Simulation summary

According to r²SCAN, ordered In₀.₅Ga₀.₅S (C2/c) has a mean clamped-ion dielectric constant of 8.332 and a polarization-averaged long-wavelength refractive index of 2.886.